Simulation summary

K2TlFeO4 [I-4] | LAK (remark: not the ground state) | maximum local spin moment: 3.987 μB